Simulation summary

1. Cs3Sb2Br3Cl6 (space group P-3m1): r2SCAN+rVV10 Br quadrupolar coupling constant C_Q (absolute value) 188 MHz, highest NQR transition frequency for Br 94.1 MHz, electric field gradient V_zz at Cl 13.6 ×10²¹ V/m², EFG asymmetry parameter η at the Cl site 0.01, Cl quadrupolar coupling constant C_Q (absolute value) 26.8 MHz, highest NQR transition frequency for Cl 13.4 MHz
2. MgGa2TeSe6 (space group C2/c): r2SCAN+rVV10 Ga quadrupolar coupling constant C_Q (absolute value) 20.6 MHz, highest NQR transition frequency for Ga 10.6 MHz, electric field gradient V_zz at Te 15.3 ×10²¹ V/m², EFG asymmetry parameter η at the Te site 0.55
3. LaNiPO (space group P4/nmm): DFT (r2SCAN) Ni quadrupolar coupling constant C_Q (absolute value) 3.51 MHz, highest NQR transition frequency for Ni 1.75 MHz, electric field gradient V_zz at P 0.30 ×10²¹ V/m², EFG asymmetry parameter η at the P site 0.00, electric field gradient V_zz at O 1.20 ×10²¹ V/m², EFG asymmetry parameter η at the O site 0.00
4. Y4Ni2InSi4 (space group C2/m): DFT (r2SCAN) In quadrupolar coupling constant C_Q (absolute value) 163 MHz, highest NQR transition frequency for In 26.5 MHz
5. K2Ca(TeO3)2 (space group R-3m): DFT (r2SCAN) O quadrupolar coupling constant C_Q (absolute value) 6.37 MHz, highest NQR transition frequency for O 1.90 MHz
6. La3Mg3Pt2In (space group P-62m): DFT (r2SCAN) Mg quadrupolar coupling constant C_Q (absolute value) 0.969 MHz, highest NQR transition frequency for Mg 0.286 MHz, electric field gradient V_zz at In -5.16 ×10²¹ V/m², EFG asymmetry parameter η at the In site 0.00, In quadrupolar coupling constant C_Q (absolute value) 96.3 MHz, highest NQR transition frequency for In 16.1 MHz
7. ZrZnGa (space group Pnma): DFT (r2SCAN) Zn quadrupolar coupling constant C_Q (absolute value) 9.02 MHz, highest NQR transition frequency for Zn 2.70 MHz, electric field gradient V_zz at Ga 4.51 ×10²¹ V/m², EFG asymmetry parameter η at the Ga site 0.01, Ga quadrupolar coupling constant C_Q (absolute value) 18.7 MHz, highest NQR transition frequency for Ga 9.33 MHz
8. Ti2BiSb (space group Pbcm): DFT (r2SCAN) Sb quadrupolar coupling constant C_Q (absolute value) 27.5 MHz, highest NQR transition frequency for Sb 7.35 MHz
9. BaSrBr4 (space group R-3m): r2SCAN+rVV10 Sr quadrupolar coupling constant C_Q (absolute value) 2.53 MHz, highest NQR transition frequency for Sr 0.422 MHz
10. r-BS (space group R-3m): r2SCAN+rVV10 S quadrupolar coupling constant C_Q (absolute value) 19.4 MHz, highest NQR transition frequency for S 9.72 MHz
11. SrTi(PO4)2 (space group C2/c): DFT (r2SCAN) Ti quadrupolar coupling constant C_Q (absolute value) 30.6 MHz, highest NQR transition frequency for Ti 6.54 MHz, electric field gradient V_zz at P -2.73 ×10²¹ V/m², EFG asymmetry parameter η at the P site 0.21
12. CuMnIn2Te4 (space group I-42m): r2SCAN+rVV10 Mn quadrupolar coupling constant C_Q (absolute value) 21.5 MHz, highest NQR transition frequency for Mn 6.44 MHz, electric field gradient V_zz at In -1.70 ×10²¹ V/m², EFG asymmetry parameter η at the In site 0.00, In quadrupolar coupling constant C_Q (absolute value) 31.7 MHz, highest NQR transition frequency for In 5.28 MHz